Simulation summary

the reaction NH* + O* → OH* + N* on Al-terminated D023-ZrAl3(110) was studied in rev-vdW-DF2, where its transition-state N–H bond length for the bond being broken equals 1.64 angstrom, its length of the forming H-O bond in the transition state equals 1.08 angstrom, its absolute value of the transition-state imaginary frequency, frozen slab equals 266 1/cm, its net Bader charge of the adsorbate at the transition state equals -3.05 e and its ZPE correction to Ea,fwd equals -0.09 eV.
Within RPBE//rev-vdW-DF2, the decomposition of surface-bound CH3CH2OH to surface-bound CH2CH2OH and H on Mo(110) with 5.3 coadsorbed I atoms per nm² (A = 1.12 nm²) (remark: not checked against measurements; the layer rearranges into a higher form than its reference, and a lower one may exist) is found to have a surface reaction energy ΔE, each adsorbate in its own cell of 0.69 eV.
The W–H complex (W_Hf–H_i) in ordered Hf0.5Zr0.5O2 in Pc, No. 7 (polar orthorhombic phase, alternating Hf and Zr (001) layers, charge state +1, C1 symmetry) was studied in PBEsol at r2SCAN's lattice, where its hydrogen–oxygen bond distance in the defect center equals 0.992 angstrom and its H···A distance (A = nearest acceptor faced by the defect H, here O) equals 1.979 angstrom.
Within r2SCAN+rVV10, the ligand transfer F* + SiCl(CH3)3 → Cl* + SiF(CH3)3, which hands Cl to a top Ga atom (originally bonded to 5 F) on GaF3(01-12) slab at its fivefold-coordinated site (cell area 2.01 nm²) (remark: the ligand ends on another atom) is found to have a ΔZPE of reaction (separated reactants → separated products) of 0.01 eV.
Within DD-r2SCAN, interstitial W in α-Al2O3 in R-3c (net spin 1 μB at charge +3 and 2 μB at charge +2, in a metastable form at charge +3) (remark: one charge is never the lowest (negative U); the same atoms are lower as another defect; such values missed their lab check) is found to have a Franck–Condon relaxation energy in charge state +3 after a vertical transition from charge state +2 of 1.18 eV, a Huang–Rhys S of the final charge state +3 after a vertical transition at the geometry of charge state +2 of 13, an effective phonon energy ħΩ in charge state +3, along the +3/+2 configuration coordinate of 82 meV, a Franck–Condon relaxation energy in charge state +2 after a vertical transition from charge state +3 of 1.20 eV, a Huang–Rhys S of the final charge state +2 after a vertical transition at the geometry of charge state +3 of 13 and an effective phonon energy ħΩ in charge state +2, along the +3/+2 configuration coordinate of 83 meV.
Within r2SCAN molecular dynamics, the recoil ejection of F from the surface of a-HfO2 dosed with 0.8 HF per nm², starting from the bare surface (primary knock-on atom F, 0.21 Å deeper than the outermost atom, 1 F–Hf bond to the slab, directed along the normal toward vacuum, 1.19 nm² cell, 0 K) (remark: not checked against measurements; the fragment may still share charge with the slab where its flight was stopped; a learned potential made the glass) is found to have a recoil energy at the ejection threshold of 7.83 eV and a threshold recoil energy as a multiple of the removal energy without relaxation of 1.09.
Within transition-state theory with Eckart tunneling on PBE0-D3(BJ)//ωB97X-D3(BJ), the oxidative addition reaction Ru(CO)3 + HF → RuHF(CO)3 in the gas phase (remark: the same calculation in ωB97M-V missed its lab check on rates; overstated, as the saddle lies below the reactants; may be far slower at low pressure) is found to have a common logarithm of the high-pressure limiting rate coefficient in cm³ molecule⁻¹ s⁻¹ at 100 °C of -12.3, a common logarithm of the high-pressure limiting rate coefficient in cm³ molecule⁻¹ s⁻¹ at 200 °C of -12.5, a common logarithm of the high-pressure limiting rate coefficient in cm³ molecule⁻¹ s⁻¹ at 300 °C of -12.6 and a common logarithm of the high-pressure limiting rate coefficient in cm³ molecule⁻¹ s⁻¹ at 400 °C of -12.6.
An O atom (bonded to 1 In, 1 Ga and 1 Zn; 2.63 Å from the defect) at an O vacancy (charge +2; the missing O was bonded to 3 In and 1 Zn; nearest metals In at 2.2 Å, In at 2.4 Å, In at 2.4 Å, Zn at 2.9 Å and Ga at 3.5 Å) in amorphous In-Ga-Zn oxide (In:Ga:Zn = 2:1:1) was studied in HSE06 on r2SCAN geometries (remark: such values missed their lab check; a learned potential made the glass; includes a lasting rearrangement of the glass), where its C_Q(¹⁷O) equals 4.88 MHz.
H out-diffusion at the Rh(100) surface (hydrogen overlayer of 15.5 atoms/nm² (9 per cell), most loosely bound atom migrating from its most stable interstitial site in the top 2.15 Å to its most stable adsorption site, others left adsorbed) was studied in BEEF-vdW on rescaled rev-vdW-DF2 geometries (remark: not checked against measurements), where its overall barrier height excluding zero-point energy equals 0.21 eV.
Within r²SCAN, P diffusion along the (10-13)[1-210] symmetric tilt grain boundary in hcp Ru (remark: this method missed its lab check) is found to have an Ea along [1-210], with any defect formation energy included of 2.81 eV, an Ea along [30-3-2], with any defect formation energy included of 4.02 eV, a minimum activation energy over directions, referenced to bulk diffusion of -0.81 eV and an Ea,gb(min) − Ea,bulk + ΔE_seg of -1.92 eV.
Within r2SCAN-D4/SMD//B3LYP-D4, Ta–O bond cleavage in TaO(OH)2-OTaO(OH)2 (a cluster model of Ta2O5) by HF2⁻ in aqueous solution (extra explicit waters: 3, etchant: 1 M, path: new group binds to the metal first) (remark: this method missed its lab check; the change with temperature is unreliable; the metal has fewer neighbors than in many solids, so may react far more easily than its film; the metal may hold too few waters; ωB97M-V's barriers on metals are below measured ones; forms with a further bridge, which can be much lower, were left out) is found to have a log10 of the Eyring rate constant per bond (s⁻¹) at 80 °C and 1 M etchant of 3.6.
Co3/H-Si(111), with one H on every top Si atom (putative global minimum, including any reaction with the surface) was studied in r2SCAN+rVV10 (remark: an atom lies within the surface; the lowest form lies wholly beneath the top layer; it reacts with the surface, and a lower structure may well be missing), where its shortest bond length to surface Si equals 2.26 angstrom and its cluster net spin magnetic moment from Hirshfeld analysis equals 2.7 μB.